L10 NiPt, (110) facet, d_slab = 5.7 Å; PBEsol; specific surface energy 2.46 J m-2
silver gallium aluminum oxide (Ag₂GaAlO₄) [No. 164], Ge dopant on a Ga site, 1-in-4 replacement; PBEsol; lattice parameter along the a axis 2.928 Å; c lattice constant 12.45 Å; doped-site bond distance d_avg, averaged over the 6 nearest neighbours 1.931 Å; ΔV_atom/V_atom 0.966 %
MgCdSSe [No. 156], In dopant on a Cd site, 1-in-9 replacement; PBEsol; lattice parameter along the a axis 4.194 Å; c lattice constant 6.728 Å; doped-site bond distance d_avg, averaged over the 4 nearest neighbours 2.608 Å; ΔV_atom/V_atom 1.063 %
Na2Se3 [Cmc21]; PET-OMat-S+D3(BJ) (machine-learned potential); formation enthalpy -0.69 eV atom⁻¹
Pb₂SSe [No. 123], (110) facet, d_slab = 6.0 Å; HSE06@PBE; E_vac − E_CBM 2.84 eV
Mg-Ag compound Mg₃Ag₁₃ [No. 99], Cd dopant on an Ag site (site 8 of 9), 1-in-26 replacement; PBEsol (remark: doubtful); ΔE_sub 0.00 eV
Al₂NP [No. 156], (11-20) facet, d_slab = 7.0 Å; PBEsol+D3; ionisation energy 5.25 eV
hafnium zirconium tin selenide (Hf₂ZrSnSe₈), atomically thin sheet; MACE-MPA-0 (machine-learned potential); formation enthalpy -1.07 eV atom⁻¹
α-quartz silicon(IV) oxide, (0001) facet, d_slab = 5.5 Å; HSE06; computed bandgap energy 5.06 eV; vs expt.: bulk SiO2 (α-quartz, P3121): band gap 8.9 eV
Cd₂SSe [No. 166], (11-20) facet, d_slab = 4.0 Å; PBE; E_vac − E_CBM 4.30 eV
PbSnSSe [No. 160], Bi dopant on a Sn site, 1-in-7 replacement; LDA (remark: doubtful: it includes the strain energy of another functional's geometry); ΔE_sub 0.63 eV
Fe₄MnPdPt₂Ni₈ [No. 42]; PBEsol; volume 11.7 Å3/atom
t-hafnium dioxide, neutral interstitial Hf, 48-atom simulation cell; PBEsol; computed max. energy gap near EF 2.641 eV; computed gap between the highest occupied and lowest unoccupied levels 0.907 eV; vs expt.: HfO2 (phase not stated): band gap 6.0 eV (gate dielectric)
Hf2ZrS6, sheet; PBE; E_vac − E_CBM 5.19 eV
NbMoS4 [Cm], sheet, 1 layer; LDA; D(E) averaged from about 0.2 eV below to about 0.2 eV above EF 0.532 states/eV per atom
tantalum tungsten sulfide (TaWS₄) [No. 164], neutral S-on-W antisite defect, 36-atom simulation cell; PBE+D3(BJ); mean outward NN displacement Δr around the defect 0.089 Å; maximum host-atom displacement 0.154 Å
magnesium tin oxide (MgSn₃O₄) [No. 107], atomically thin sheet, layer count 1; PBE+D3(BJ); directional harmonic mean hole mass ⟨1/mh*⟩⁻¹ 3.055 m0
3R-indium(II) selenide; PET-OMAD-S+D3(BJ) (machine-learned potential); volume 27.3 Å3/atom
NbSiC₂ [No. 186], N dopant on a C site (next to 1 Nb and 3 Si), 1-in-16 replacement; PBE; ΔE_sub -0.93 eV
D03 FeCo₃; MEAM (force field); ΔH_mix from the Im-3m end members Fe and Co -77.47 meV per atom
Li-Y-Cu compound LiYCu₄ [No. 216], neutral O in an interstitial position, 24-atom simulation cell; PBEsol; D(E) averaged from about 0.4 eV below to about 0.4 eV above EF 0.435 states/eV per atom
TiMoN [I41md], (110) surface, 5.9 Å film; SCAN; D(E) averaged from about 0.2 eV below to about 0.2 eV above EF 0.872 states/eV per atom
YNbO₄ (yttrium orthoniobate) [No. 13]; PBEsol; effective mass of electrons 1.80 m0
magnesium zinc oxide (MgZnO₂) [No. 156], (11-20) facet, d_slab = 4.9 Å; SevenNet-0 (machine-learned potential); specific surface energy 1.16 J m-2
β-SrSi2 [I41/amd], neutral O interstitial, 30-atom cell; r2SCAN+rVV10; D(E) averaged from about 0.4 eV below to about 0.4 eV above EF 0.290 states/eV per atom
yttrium scandium nitride (YSc₅N₆) [No. 65]; PET-MAD-S 1.6 (machine-learned potential); polycrystalline shear modulus in the Voigt-Reuss-Hill approximation 155.7 GPa; Young's modulus (Voigt–Reuss–Hill average) 364.2 GPa; polycrystalline Poisson's ratio ν (Hill average) 0.169; polycrystalline P-wave velocity 9.191 km/s; speed of sound (shear waves, polycrystal) 5.798 km/s; Debye temperature from elastic constants 832.5 K
Cd3Br4Cl2 [P-1], sheet, 2 layers; rev-vdW-DF2; energy of cleavage 0.20 J m-2
CuAgZn₄In₂Se₈ [No. 38]; PBE+D3; volume 24.5 Å3/atom
alpha-ZrSi [Pnma], (100) surface, 13.9 Å film; LDA (remark: doubtful: it includes the strain energy of another functional's geometry); specific surface energy 2.69 J m-2
calcium aluminum silicide (CaAl₂Si₂) [No. 164], neutral Si-site vacancy, in-plane strain: +1% biaxial, plane: (0001), cell size: 30 atoms, μi = μi(pure element); PET-OMAD-S (machine-learned potential); E_form 1.67 eV
magnesium cadmium sulfide (MgCd₂S₃) [No. 31], (100) facet, d_slab = 6.1 Å; r2SCAN; nearest-neighbor distance averaged over all atoms 2.440 Å; slab thickness between the outermost nuclei 4.451 Å; minimum interatomic distance 2.365 Å
hafnium tin oxide (HfSn₃O₈) [No. 12], neutral O-site vacancy (site 3 of 3), 36-atom supercell, elemental reference states; PBE (remark: doubtful: it includes the strain energy of another functional's geometry); E_form 3.57 eV